Simulation summary

m-HfO₂, Sᵢ defect, in the lowest form on its migration path; PBEsol (remark: a rival form or path lies close; not checked against measurements); relaxation volume ΔV_rel of the +2 charge state, Fermi energy at the valence band edge: 8.8 Å³; V_rel (q = +2, EF = CBM): 11.8 Å³